## Fe3N (P-6m2)
r2SCAN meta-GGA results
net magnetization: 1.70 μ_B/atom
experiment: Fe3N (P6322): saturation moment per atom 1.51 μB (average per Fe atom)